Calculated properties

formula  symmetry  functional  log moment slope with log volume  hydrostatic bulk modulus [GPa]
Ga2Mn3TiC2  P3m1, trigonal  r2SCAN  0.81  159
Ru3ZrSc2Ge3  Amm2, orthorhombic  r2SCAN  3.37  168
RhSc2Y  Pnma, orthorhombic  r2SCAN  0.65  69.5
Zn2Co2Mn  R-3m, rhombohedral  r2SCAN  0.63  139
Sn3MnCu2S8  R-3m, rhombohedral  r2SCAN  0.11  70.5
Ca2GaBiSb  Pmmn  r2SCAN+rVV10  -0.02  42.0
Co5HfSc4  P4/mmm, tetragonal  r2SCAN  1.95  111
FeMn2O4  C2/m, monoclinic  r2SCAN+U  0.27  166
VCuZn  I4mm  r2SCAN  2.15  127
ZnIrCoHf  F-43m, cubic  r2SCAN  2.79  178
PdRh5Fe2  I4/mmm, tetragonal  r2SCAN  0.57  235
Al12FeMn  Amm2, orthorhombic  r2SCAN  11.7  104
Cu3CoLa2Ge4  P-4m2, tetragonal  r2SCAN  0.81  100
BaO4  C2/c, monoclinic  r2SCAN  0.05  51.2
Cu4CoSc5  P4/mmm, tetragonal  r2SCAN  1.57  96.1
CrSc2B6  Pbam, orthorhombic  r2SCAN  2.02  207